- cubic spinel CuCr2O4, +1.5% biaxial strain in the (111) plane: PET-OMat-S (machine-learned potential) E(ε) − E(0) 4.272 meV per atom, half-trace of the in-plane stress tensor (compression negative) 4.041 GPa
- ScCd3Ag4 in Im-3m: DFT-PBE cell volume per atom 20 Å³ per atom
- Pd5CoSi2Ge in Amm2, -3% uniaxial strain along [100]: MS2 electronic DOS in a window of about ±0.2 eV centered on the Fermi energy 0.447 states/eV per atom
- TaNb7N8 in Pmm2, +1.5% uniaxial strain along [010]: CHGNet 0.3.0 (machine-learned potential) cell volume per atom 11 Å³ per atom
- BaSr2Sn3O9 in P4/mmm, +3% biaxial strain in the (001) plane, other dimensions held: DFT-PBEsol nearest-neighbor distance averaged over all atoms 2.241 Å, min. Sn–1NN distance 2.028 Å, distance from tin to the furthest atom in its first coordination sphere 2.104 Å
- AgCu3O2 in R-3m: DFT-PBEsol lowest zone-center optical phonon frequency (negative if imaginary) 79.86 cm-1
- KLaZr2O6 in I-42m, +4.5% biaxial strain in the (100) plane: DFT-PBEsol cell volume per atom 14 Å³ per atom
- Hg2AsI in R3m: PW91 cell volume per atom 33 Å³ per atom